DFT results

formula	space group	case	theory	remark	result
NbZrSi<sub>2</sub>O<sub>8</sub>	#119	+3% biaxial strain in the (110) plane, other dimensions held	PBEsol	doubtful	energy relative to the unstrained structure 29.19 meV per atom
Ta<sub>8</sub>CN<sub>7</sub>	#6	-1.5% uniaxial strain along [100]	PET-MAD-S 1.6 (machine-learned potential)	-	energy relative to the unstrained structure 2.313 meV per atom; applied uniaxial stress (σ > 0 for tension) -3.591 GPa
Sr<sub>2</sub>HfZrO<sub>6</sub>	#87	-1.5% biaxial strain in the (001) plane	CHGNet 0.3.0 (machine-learned potential)	-	energy relative to the unstrained structure 4.865 meV per atom; half-trace of the in-plane stress tensor (compression negative) -3.887 GPa
GeBi<sub>2</sub>Te<sub>4</sub>	#160	-3% biaxial strain in the (0001) plane	optB88-vdW	-	energy relative to the unstrained structure 12.39 meV per atom; half-trace of the in-plane stress tensor (compression negative) -1.968 GPa